Computed values

According to LC-ωPBE, Sm4GaSbS9 in Aea2 (on the r2SCAN structure) (remark: 4f levels left out) has a calculated smallest valence-to-conduction band separation at the same k-point of 7.92 eV. Experiment gives it a band gap of 2.23 eV (orthorhombic).

At the revTPSS level, lead fluorobromide in P4/nmm shows a calculated smallest valence-to-conduction band separation at the same k-point of 2.64 eV.

At the r2SCAN+D4 level, orthorhombic Ag₈GeS₆ shows a calculated smallest valence-to-conduction band separation at the same k-point of 0.94 eV. When it is measured, the band gap is 1.39 eV (single crystal, photocurrent quantum yield spectra).

At the PBE0 level, copper(I) azide in I4₁/a shows a calculated smallest valence-to-conduction band separation at the same k-point of 4.10 eV. As measured, it has a band gap of 4.17 eV.